Computed values

Compound; Symmetry; Case; Method; Remark; Defect formation energy [eV]
PdPt6Mg; Fm-3m; neutral platinum on the palladium site (Pt_{Pd}), relative to the pure elements, supercell of 32 atoms; DFT-r2SCAN; -; 0.04
Cs2GeAs2; Ibam; neutral germanium monovacancy (V_{Ge}), relative to the pure elements, supercell of 30 atoms; r2SCAN+rVV10; doubtful: it includes the strain energy of another functional's geometry; 3.56
SiGe; R3m; neutral germanium on the silicon site (Ge_{Si}) (site 5 of 8), supercell of 48 atoms, under silicon-rich conditions; DFT-HSE06; doubtful: it includes the strain energy of another functional's geometry; -0.05
Ga3Pd2Y2; C2/m; neutral palladium monovacancy (V_{Pd}), relative to the pure elements, supercell of 28 atoms; DFT-HSE06; doubtful: it includes the strain energy of another functional's geometry; 2.37
Rh6VTa; P4/mmm; neutral hydrogen interstitial defect (H_{i}), relative to the pure elements, supercell of 32 atoms; r2SCAN+SOC; doubtful: it includes the strain energy of another functional's geometry; 0.22
AlBrI2; Cm; neutral native aluminum interstitial (Al_{i}), relative to the pure elements, supercell of 36 atoms; r2SCAN+D4; doubtful: it includes the strain energy of another functional's geometry; 2.75
silver iodide (AgI); P6_3mc; neutral iodine monovacancy (V_{I}) (site 1 of 2), supercell of 32 atoms, under iodine-rich conditions; r2SCAN+D3(BJ)-ATM; doubtful: it includes the strain energy of another functional's geometry; 3.02
Hf3S2SeTe3; P31m; neutral selenium on the tellurium site (Se_{Te}), relative to the pure elements, supercell of 27 atoms; DFT (LDA); doubtful: it includes the strain energy of another functional's geometry; -0.66
VSr3N3; Cmcm; neutral nitrogen monovacancy (v_{N}) (site 1 of 2), relative to the pure elements, supercell of 28 atoms; BLYP; doubtful: it includes the strain energy of another functional's geometry; 3.82
Ga3Al2N2P3; Cm; neutral Ga vacancy (site 1 of 3), 30-atom cell, from the pure elements; DFT (LDA); doubtful: it includes the strain energy of another functional's geometry; 3.71
La5Pt2Sn; Fmmm; neutral La vacancy (site 1 of 3), 32-atom cell, from the pure elements; rev-vdW-DF2; doubtful: it includes the strain energy of another functional's geometry; 1.15
beta-SnLi; I4_1/amd; neutral tin monovacancy (V_{Sn}) (site 1 of 2), supercell of 24 atoms, under lithium-rich conditions; DFT-HSE06; doubtful: it includes the strain energy of another functional's geometry; 0.46
Cd7Se6Te; R3m; neutral selenium monovacancy (V_{Se}) (site 1 of 6), relative to the pure elements, supercell of 42 atoms; DFT-HSE06; doubtful: it includes the strain energy of another functional's geometry; 3.03
Pd3BaGe; Imma; neutral palladium monovacancy (V_{Pd}) (site 2 of 2), relative to the pure elements, supercell of 30 atoms; DFT-r2SCAN; -; 1.06
Pt3Sc2Mg2; R-3m; neutral platinum on the scandium site (Pt_{Sc}), relative to the pure elements, supercell of 49 atoms; r2SCAN-L; doubtful: it includes the strain energy of another functional's geometry; 1.60
SrH2S2; P-3m1; neutral Sr vacancy, 45-atom cell, from the pure elements; vdW-DF-C09; doubtful: it includes the strain energy of another functional's geometry; 7.86
LaAgGeTe3; P21/m; neutral Te vacancy (next to 1 Ag, 2 Ge and 3 La), 24-atom cell, from the pure elements; DFT-HSE06; doubtful: it includes the strain energy of another functional's geometry; 2.48
Hg2SeTe; R3m; neutral selenium on the mercury site (Se_{Hg}) (next to 4 Te), relative to the pure elements, supercell of 32 atoms; TM; doubtful: it includes the strain energy of another functional's geometry; 0.76
In4P2AsSb; Pm; neutral antimony on the indium site (Sb_{In}) (site 7 of 8), relative to the pure elements, supercell of 32 atoms; BEEF-vdW; doubtful: it includes the strain energy of another functional's geometry; 1.73
Al2Ga2PAs3; Cm; neutral aluminum monovacancy (V_{Al}) (next to 2 As and 2 P), relative to the pure elements, supercell of 32 atoms; DFT (LDA); doubtful: it includes the strain energy of another functional's geometry; 4.43
Ru2CaBGe2; P4/mmm; neutral calcium on the ruthenium site (Ca_{Ru}), relative to the pure elements, supercell of 24 atoms; SCAN; doubtful: it includes the strain energy of another functional's geometry; 2.87
Pb6SSe4Te; P1; neutral tellurium on the selenium site (Te_{Se}) (site 4 of 4), relative to the pure elements, supercell of 36 atoms; MACE-MPA-0 (machine-learned potential); -; 0.38
Al5CoHf; P4/mmm; neutral aluminum on the hafnium site (Al_{Hf}), relative to the pure elements, supercell of 28 atoms; DFT-r2SCAN; -; 2.47
magnesium sulfate (MgSO4); Pmn2_1; neutral oxygen monovacancy (V_{O}) (site 1 of 3), relative to the pure elements, supercell of 24 atoms; DFT-HSE06; -; 2.81